First-principles data

* FeMn$_{3}$, slab model of the (0001) surface, approximately 12 Å in thickness, {0001}-oriented with respect to the parent hexagonal axes: DFT-r2SCAN average DOS within approximately ±0.2 eV of the Fermi level 0.948 states/eV per atom
* CuGd [Pm$\bar{3}$m, No. 221], (110) surface, t$_{film}$ = 9.7 Å: PBEsol+SOC WF 3.11 eV
* Mn$_{4}$Ni$_{5}$Pt$_{4}$ [I4/m, No. 87]: DFT-r2SCAN (remark: not the ground state) magnetic moment per atom 1.55 μB per atom
* AlAs$_{4}$Ga$_{2}$In [Pmm2, No. 25]: DFT-r2SCAN unit-cell edge length a 4.078 Å, length of lattice vector b 4.085 Å, lattice constant c 11.59 Å
* Ir$_{4}$Ni [R$\bar{3}$m, No. 166], (10$\bar{1}$1) surface, t$_{film}$ = 4.6 Å: DFT-PBEsol average DOS within approximately ±0.2 eV of the Fermi level 1.740 states/eV per atom
* Lu$_{2}$Pt [Pnma, No. 62], (010) surface, t$_{film}$ = 9.2 Å: DFT-r2SCAN average DOS within approximately ±0.4 eV of the Fermi level 0.835 states/eV per atom
* Co$_{2}$Yb [Fd$\bar{3}$m, No. 227], neutral V$_\text{Co}$ defect, 24-atom simulation cell, Co-rich chemical potentials: MACE-MPA-0 (machine-learned potential) defect formation enthalpy ΔH$_{f}$ 1.19 eV
* CaCo$_{2}$PSi [I4mm, No. 107]: r²SCAN+rVV10 mean atomic volume 14.0 Å³ per atom